DFT results

NH-covered TiN(111) with one group on every site that the next nitrogen layer would occupy, reaction N-H* + HfCp(NMe2)3 → N-Hf(C5H5)(NMe2)2* + HNMe2 (HfCp(NMe2)3 = (cyclopentadienyl)tris(dimethylamido)hafnium), 0.93 nm² supercell, gas pressure 10 Pa
functional: transition-state theory on r²SCAN+rVV10
remark: this method missed its lab check on sticking probabilities; a higher saddle may lie on the way; crowded by its periodic images; the saddle covers only part of the step
log10 of the site-normalised net rate (s⁻¹) at 150 °C, parallel reactions not considered: -15.4
log10 of the site-normalised net rate (s⁻¹) at 250 °C, parallel reactions not considered: -13.5
log10 of the site-normalised net rate (s⁻¹) at 350 °C, parallel reactions not considered: -12.2
log10 of the site-normalised net rate (s⁻¹) at 450 °C, parallel reactions not considered: -11.3

clean (0001) surface of ruthenium, reaction [C6H6N]* + HfCp2Me2 → Me* + [C6H6N]Hf(C5H5)2Me* (HfCp2Me2 = bis(cyclopentadienyl)dimethylhafnium) at a full inhibitor layer of aniline (bound by aniline → C6H6N* + ½ H2; 1.9 per nm²), less one molecule per cell,, 1.57 nm² supercell, gas pressure 10 Pa
functional: transition-state theory on rev-vdW-DF2//r²SCAN+rVV10
remark: not checked against measurements; from a constrained structure, not a true saddle; the product can fall back, so it assumes a further step that takes 1 s; with estimated vibrations
log10 of the site-normalised net rate (s⁻¹) at 150 °C, parallel reactions not considered: 3.0
log10 of the site-normalised net rate (s⁻¹) at 250 °C, parallel reactions not considered: 1.2
log10 of the site-normalised net rate (s⁻¹) at 350 °C, parallel reactions not considered: -1.3